1. (21-30)-oriented Mg4Ge2Te3 surface [P63/mmc, hexagonal]: r2SCAN+rVV10 E_vac − EF 4.57 eV
2. YB3O6 [P63/mmc]: r2SCAN V/N 15.7 A^3/atom
3. CuBS2 [Cmc21], (100) surface: r2SCAN+rVV10 ionization potential 5.21 eV
4. Zr4InC3 [P63/mmc, hexagonal]: r2SCAN bulk modulus B 160 GPa
5. (105)-oriented V6TcRu surface [I4/mmm, tetragonal]: r2SCAN specific surface energy 3.36 J m-2
6. Zr2Ti3N6 [Cmmm]: r2SCAN net spin moment 0.00 μ_B/atom
7. Mg2HfZrO6 [R3, rhombohedral]: r2SCAN shear modulus 93 GPa, Young's modulus of elasticity 236 GPa
8. beta-silver gallium oxide: HSE06 (remark: or more) smallest HSE06 direct gap between the first and second conduction bands near the band edge 3 eV
9. (100)-oriented Al4BiSb3 surface [Pmn21, orthorhombic]: r2SCAN+rVV10 specific surface energy 0.64 J m-2
10. ZrSn [Cmcm], (101) surface: r2SCAN specific surface energy 0.88 J m-2
11. Li2ZnF4 [R-3], (11-20) surface: r2SCAN (remark: perhaps lowered by a distortion) specific surface energy 0.43 J m-2
12. Ti2FeAl3 [R-3m], (11-20) surface: r2SCAN specific surface energy 1.85 J m-2
13. VNiB [Cmcm]: r2SCAN bulk modulus B 262 GPa
14. CuNi3Te8 [P-3m1]: LDA net spin moment 0.00 μ_B/atom
15. RbHf7N8 [R-3m, rhombohedral]: r2SCAN Wulff area ratio A_{hkl}/A_total for the dominant form 79 %, sphericity of the Wulff shape 0.50
16. BaSrCaH4Cl2 [P4/nmm]: r2SCAN+U ΔSCF, scaled to measurement estimated energy of the first Ce³⁺ 4f–5d absorption band 1.76 eV